{"formula": "2H-WSe₂", "xc": "r2SCAN", "ion-clamped dielectric constant (r²SCAN)": 11.71}
{"formula": "delafossite CuInO2", "sg": "R-3m", "xc": "r2SCAN", "ion-clamped dielectric constant (r²SCAN)": 4.99}